Simulation summary

GGA-PBEsol gives rhombohedral CsLuTeSe (R3m) a CBM effective mass of 0.42 m_0.
MVS gives rhombohedral RbSnAs (R3m) a CBM effective mass of 0.36 m_0.
r²SCAN+D3(BJ) predicts that hexagonal ordered Ga₀.₅Al₀.₅Se (P6̄m2) has a CBM effective mass of 0.58 m_0.
r²SCAN gives RbAlO2 (I-42d) a CBM effective mass of 0.39 m_0.
AM05 predicts that rhombohedral LiAlS₂ (R3̄m) has a CBM effective mass of 0.51 m_0.
mTASK gives orthorhombic MgPb₂S₂Se (Immm) a CBM effective mass of 0.29 m_0.
GGA-PBEsol gives cubic K₂PdH₆ (Fm3̄m) a CBM effective mass of 0.58 m_0.
DFT-LDA gives cubic VIrGe (F4̄3m) (remark: doubtful: the gap is so narrow that the bands may be inverted) a CBM effective mass of 0.34 m_0.
TASK predicts that rhombohedral RbGeP (R3m) (remark: doubtful) has a CBM effective mass of 0.33 m_0.
v2-sregTM predicts that Ge4SSeTe2 (R-3m) has a CBM effective mass of 0.10 m_0.
GGA-PBEsol gives tetragonal ordered Ba₀.₈Ca₀.₂O (I4/m) (remark: doubtful) a CBM effective mass of 0.54 m_0.
r²SCAN predicts that Cd3BeS2Te2 (R3m) has a CBM effective mass of 0.14 m_0.
GGA-PBEsol gives YAlO3 (R32) a CBM effective mass of 0.48 m_0.
rSCAN gives orthorhombic LiGaSeS (I2₁2₁2₁) a CBM effective mass of 0.31 m_0.
r²SCAN predicts that rhombohedral Mg₂Zn₃S₃Te₂ (R3m) has a CBM effective mass of 0.20 m_0.
HSE predicts that MgHg2Te3 (P3m1) has a CBM effective mass of 0.05 m_0.